Crystal & Space group & Theory & Real part ε1 of the complex permittivity for 633 nm light & Absorptive part ε2 of the complex permittivity for 633 nm light \\
\hline
WRh₄Ir₂ intermetallic & C2/m & r²SCAN & -21 & 40 \\
Y₂Ni₃Ga₄Al intermetallic & P4̄m2 & r²SCAN & -6.0 & 14 \\
NbRhAl intermetallic & P6₃/mmc & r²SCAN & -8.7 & 33 \\
Y4Sb2PTe & P2/m & r2SCAN+rVV10 & 8.6 & 8.5 \\
Ba₂Pd₂Sn intermetallic & C2/c & r²SCAN & 0.59 & 14 \\
Sr₂HoReO₆ (strontium holmium rhenium oxide) & Fm3̄m & r²SCAN & 3.5 & 0.05 \\
CaMg₉Au₂ intermetallic & I4₁/amd & r²SCAN & -19 & 14 \\
CaScSe₂ (calcium scandium selenide) & R3̄m & r²SCAN & 1.2 & 2.1 \\
Sc₃Ni₂PdGa₃ intermetallic & P6̄2m & r²SCAN & 8.5 & 23 \\
NiSnGe (nickel tin germanide) & F4̄3m & r²SCAN & -3.1 & 42 \\
Au₂InAl intermetallic & P2₁/m & r²SCAN & -17 & 21 \\
Sc2PtSn & P21/m & r²SCAN & 0.36 & 20 \\
Ru₂TaIn intermetallic & P4/mmm & r²SCAN & 26 & 22 \\
Ag₂Au₆Sn intermetallic & C2/m & r²SCAN & -16 & 11 \\
FePtAl2 & P4/mmm & r²SCAN & 5.5 & 15 \\
TaRh₂ intermetallic & Pnma & r²SCAN & 10 & 24 \\
Ti₅Ta₂Mo₅ intermetallic & C2/m & r²SCAN & -2.6 & 27 \\
Ta₁₀W intermetallic & C2/m & r²SCAN & -2.3 & 8.6 \\
YbCaSbI & R3m & r2SCAN+rVV10 & 9.0 & 2.4 \\
RuIr₅Ga₆ intermetallic & Immm & r²SCAN & 3.4 & 16 \\
Y₂RuIrGe₂ (yttrium ruthenium iridium germanide) & Pmc2₁ & r²SCAN & 6.5 & 15 \\
MgPd₈Sn₂ intermetallic & Immm & r²SCAN & -7.1 & 20 \\
MnNiRhAl intermetallic & F4̄3m & r²SCAN & -1.4 & 16 \\
Pd₃Pt₂Zn intermetallic & Cmmm & r²SCAN & -17 & 19 \\
GaInIr₂Fe₂Ti₂ & P4̄m2 & r²SCAN & 7.1 & 19 \\
Y₃AgN (yttrium silver nitride) & Imma & r²SCAN & 2.5 & 10 \\
Au₈Ga₂Ge (gold gallium germanide) & C2/m & r²SCAN & -19 & 20 \\
Ca₂Ag₃Ge (calcium silver germanide) & Fmmm & r²SCAN & -8.2 & 11 \\
Nb₄Ru₅Ir₄ intermetallic & I4/m & r²SCAN & -0.09 & 41 \\
Ca₃Cu₂Sn₂P₄ (calcium copper tin phosphide) & P3̄m1 & r2SCAN+rVV10 & 20 & 4.5 \\
Y₅GeP₄ & I4/m & r²SCAN & 3.6 & 8.2 \\
Nb₄AuSnC₂ (niobium gold tin carbide) & P6̄m2 & r²SCAN & -1.8 & 17 \\